Calculated properties

gas-phase reaction Ba(NEtMe)2 → Ba(NEtMe) + NEtMe by a collision-limit estimate on ωB97M-V//PBE0-D3(BJ) (remark: not checked against measurements) => log10 of an upper bound on the high-pressure rate constant in s⁻¹ (200 °C) -10.1, log10 of an upper bound on the high-pressure rate constant in s⁻¹ (300 °C) -4.9, log10 of an upper bound on the high-pressure rate constant in s⁻¹ (400 °C) -1.3
gas-phase reaction SnMe3(CF3) → SnMe3 + CF3 by a collision-limit estimate on ωB97M-V//PBE0-D3(BJ) (remark: not checked against measurements) => log10 of an upper bound on the high-pressure rate constant in s⁻¹ (200 °C) -14.2, log10 of an upper bound on the high-pressure rate constant in s⁻¹ (300 °C) -8.4, log10 of an upper bound on the high-pressure rate constant in s⁻¹ (400 °C) -4.3
gas-phase reaction [ZnH(OH)]2 → 2 ZnH(OH) by a collision-limit estimate on ωB97M-V//PBE0-D3(BJ) (remark: not checked against measurements) => log10 of an upper bound on the high-pressure rate constant in s⁻¹ (200 °C) 0.8, log10 of an upper bound on the high-pressure rate constant in s⁻¹ (300 °C) 3.7, log10 of an upper bound on the high-pressure rate constant in s⁻¹ (400 °C) 5.7
gas-phase reaction SMe → S + Me by a collision-limit estimate on PBE0-D3(BJ) (remark: not checked against measurements) => log10 of an upper bound on the high-pressure rate constant in s⁻¹ (200 °C) -18.2, log10 of an upper bound on the high-pressure rate constant in s⁻¹ (300 °C) -12.1, log10 of an upper bound on the high-pressure rate constant in s⁻¹ (400 °C) -7.9
the gas-phase reaction Ca(dmap)2 → Ca(dmap) + dmap, dmap: 1-dimethylamino-2-propoxo by a collision-limit estimate on ωB97M-V//PBE0-D3(BJ) (remark: not checked against measurements) => log10 of an upper bound on the high-pressure rate constant in s⁻¹ (200 °C) -31.3, log10 of an upper bound on the high-pressure rate constant in s⁻¹ (300 °C) -22.3, log10 of an upper bound on the high-pressure rate constant in s⁻¹ (400 °C) -15.9
gas-phase reaction SiH2(OH2) → SiH2 + H2O by a collision-limit estimate on ωB97M-V//PBE0-D3(BJ) (remark: not checked against measurements) => log10 of an upper bound on the high-pressure rate constant in s⁻¹ (200 °C) 9.5, log10 of an upper bound on the high-pressure rate constant in s⁻¹ (300 °C) 10.6, log10 of an upper bound on the high-pressure rate constant in s⁻¹ (400 °C) 11.4
gas-phase reaction Ta(CF3)F4 → TaF4 + CF3 by a collision-limit estimate on CCSD(T)//PBE0-D3(BJ) (remark: not checked against measurements) => log10 of an upper bound on the high-pressure rate constant in s⁻¹ (200 °C) -9.6, log10 of an upper bound on the high-pressure rate constant in s⁻¹ (300 °C) -4.6, log10 of an upper bound on the high-pressure rate constant in s⁻¹ (400 °C) -1.2
gas-phase reaction TaCl4(OPh) → TaCl4 + OPh by a collision-limit estimate on r2SCAN-D4//PBE0-D3(BJ) (remark: not checked against measurements) => log10 of an upper bound on the high-pressure rate constant in s⁻¹ (200 °C) -14.7, log10 of an upper bound on the high-pressure rate constant in s⁻¹ (300 °C) -8.7, log10 of an upper bound on the high-pressure rate constant in s⁻¹ (400 °C) -4.5
gas-phase reaction SiMe3(NEtMe) → SiMe3 + NEtMe by a collision-limit estimate on r2SCAN-D4//PBE0-D3(BJ) (remark: not checked against measurements) => log10 of an upper bound on the high-pressure rate constant in s⁻¹ (200 °C) -19.6, log10 of an upper bound on the high-pressure rate constant in s⁻¹ (300 °C) -12.8, log10 of an upper bound on the high-pressure rate constant in s⁻¹ (400 °C) -8.0
gas-phase reaction GeFCl3 → GeFCl2 + Cl by a collision-limit estimate on CCSD(T)//PBE0-D3(BJ) (remark: not checked against measurements) => log10 of an upper bound on the high-pressure rate constant in s⁻¹ (200 °C) -24.3, log10 of an upper bound on the high-pressure rate constant in s⁻¹ (300 °C) -17.0, log10 of an upper bound on the high-pressure rate constant in s⁻¹ (400 °C) -11.9
gas-phase reaction SeHMe → SeH + Me by a collision-limit estimate on PBE0-D3(BJ) (remark: not checked against measurements) => log10 of an upper bound on the high-pressure rate constant in s⁻¹ (200 °C) -12.1, log10 of an upper bound on the high-pressure rate constant in s⁻¹ (300 °C) -7.0, log10 of an upper bound on the high-pressure rate constant in s⁻¹ (400 °C) -3.5
the gas-phase reaction Co(EtCp)2 → Co(EtCp) + EtCp by a collision-limit estimate on ωB97M-V//PBE0-D3(BJ) (remark: not checked against measurements; a ground state's spin is unsure) => log10 of an upper bound on the high-pressure rate constant in s⁻¹ (200 °C) -17.5, log10 of an upper bound on the high-pressure rate constant in s⁻¹ (300 °C) -10.7, log10 of an upper bound on the high-pressure rate constant in s⁻¹ (400 °C) -6.0
gas-phase reaction La(dmap)3 → La(dmap)2 + dmap, dmap: 1-dimethylamino-2-propoxo by a collision-limit estimate on PBE0-D3(BJ) (remark: not checked against measurements; the functionals disagree widely) => log10 of an upper bound on the high-pressure rate constant in s⁻¹ (200 °C) -33.0, log10 of an upper bound on the high-pressure rate constant in s⁻¹ (300 °C) -23.6, log10 of an upper bound on the high-pressure rate constant in s⁻¹ (400 °C) -16.9
gas-phase reaction [YBr3]2 → 2 YBr3 by a collision-limit estimate on CCSD(T)//PBE0-D3(BJ) (remark: not checked against measurements) => log10 of an upper bound on the high-pressure rate constant in s⁻¹ (200 °C) -4.7, log10 of an upper bound on the high-pressure rate constant in s⁻¹ (300 °C) -0.6, log10 of an upper bound on the high-pressure rate constant in s⁻¹ (400 °C) 2.3
gas-phase reaction InCl(NMe2)2 → InCl(NMe2) + NMe2 by a collision-limit estimate on ωB97M(2)//PBE0-D3(BJ) (remark: not checked against measurements; a structure keeps a stray imaginary mode) => log10 of an upper bound on the high-pressure rate constant in s⁻¹ (200 °C) -4.8, log10 of an upper bound on the high-pressure rate constant in s⁻¹ (300 °C) -0.3, log10 of an upper bound on the high-pressure rate constant in s⁻¹ (400 °C) 2.8
gas-phase reaction HfCl3(NMe2) → HfCl3 + NMe2 by a collision-limit estimate on ωB97M(2)//PBE0-D3(BJ) (remark: not checked against measurements) => log10 of an upper bound on the high-pressure rate constant in s⁻¹ (200 °C) -26.2, log10 of an upper bound on the high-pressure rate constant in s⁻¹ (300 °C) -18.3, log10 of an upper bound on the high-pressure rate constant in s⁻¹ (400 °C) -12.8